| Compound | Theory | Remark | Log10 of the desorption rate constant in s⁻¹ (200 °C) | Log10 of the desorption rate constant in s⁻¹ (300 °C) | Log10 of the desorption rate constant in s⁻¹ (400 °C) |
|---|---|---|---|---|---|
| single-atom F adsorbate on the Rh(100) facet | detailed balance with unit sticking on r2SCAN+rVV10//rev-vdW-DF2 | the same calculation in rev-vdW-DF2 missed its lab check on binding energies | -27.6 | -20.3 | -15.2 |
| CH3NC(CH3)NCH2* on Al-terminated NiAl(100) | detailed balance with unit sticking on r2SCAN+rVV10//rev-vdW-DF2 | the same calculation in rev-vdW-DF2 missed its lab check on binding energies | -28.1 | -19.8 | -14.0 |
| cyclo[C(CH2CH3)(SiI3)CHCHCHCH] species on mixed Ni/Si-terminated NiSi(010) (indexed in the b < a < c cell) | detailed balance with unit sticking on optB88-vdW//rev-vdW-DF2 | the same calculation in rev-vdW-DF2 missed its lab check on binding energies | -1.9 | 2.0 | 4.7 |